DFT results

| crystal | space group | system | theory | remark | result |
|---|---|---|---|---|---|
| zinc-blende SiGe | F-43m | Au on Si's site, an ordered alloy, net spin 2 μB at charge +1 and 1 μB at charge 0 | HSE06 | the spin is unsure | (+/0) thermodynamic transition level above the valence band edge 0.17 eV; (+/0) thermodynamic transition level below the conduction band edge 0.92 eV |
| HfZrO4 | Pc | N on O's site next to N on O's site, an ordered alloy, in its lowest form at each charge | r2SCAN | the spin is unsure; its two charges lie on unlike sites or axes; not checked against measurements | (2+/+) thermodynamic transition level above the valence band edge 1.55 eV; shift per unit pressure of the (+2/+1) defect level measured from the valence band edge, ET − EV -13 meV/GPa; pressure derivative of the (+2/+1) level depth below the conduction-band minimum 26 meV/GPa |
| added Co atom in a-Na2Si2O5 | - | ground-state site in each structural model, averaged over models | DD-PBE0 on r²SCAN geometries | not checked against measurements; a learned potential made the glass | (3+/2+) thermodynamic transition level above the valence band edge 1.26 eV; (2+/+) thermodynamic transition level above the valence band edge 5.49 eV; (+/-) thermodynamic transition level above the valence band edge 6.23 eV |
| bixbyite indium sesquioxide | Ia-3, No. 206 | substitutional Cd on the In site (Cd_{In}), In sublattice position coordinated by 6 O atoms, mean separation 2.19 Å, total spin magnetization 2 μB (charge state +1), 1 μB (charge state 0) | HISS | the same atoms are lower as another defect; the host itself traps this carrier about as well; this method missed its lab check | (+/0) thermodynamic transition level above the valence band edge 1.09 eV; (+/0) thermodynamic transition level below the conduction band edge 2.45 eV |
| monoclinic hafnium dioxide | P2_1/c, No. 14 | Y-F pair (Y_{Hf}–F_{O}), energetically preferred configuration in each charge state | DD-r²SCAN | not checked against measurements | (+/0) thermodynamic transition level above the valence band edge 0.71 eV; shift per unit pressure of the (+1/0) defect level measured from the valence band edge, ET − EV 4 meV/GPa; pressure derivative of the (+1/0) level depth below the conduction-band minimum 4 meV/GPa |
| Nb on W's site beside C on Se's site in free-standing monolayer 2H-WSe2 | - | - | r²SCAN+rVV10+SOC | such values missed their lab check | (-/2-) thermodynamic transition level above the valence band edge 1.79 eV; (-/2-) thermodynamic transition level below the conduction band edge -0.38 eV; ε(-1/-2) − E_vac -3.30 eV |
| C | Fd-3m | Be on C's site next to a vacancy of C, net spin 2 μB at charge -2 and 1 μB at charge -3 | r2SCAN | an unsure charge correction; this method missed its lab check | (2-/3-) thermodynamic transition level above the valence band edge 4.35 eV; (2-/3-) thermodynamic transition level below the conduction band edge 0.01 eV |
| 4H-carborundum | - | P-P pair (P_{Si}–P_{C}), hk configuration, C(h) and Si(k) sites, total magnetic moment 0 μ_B for q = +2 and 1 μ_B for q = +1 | r2SCAN | one charge is never the lowest (negative U); the pair isn't bound at some charges; this method missed its lab check | (2+/+) thermodynamic transition level above the valence band edge 2.01 eV; (2+/+) thermodynamic transition level below the conduction band edge 0.59 eV |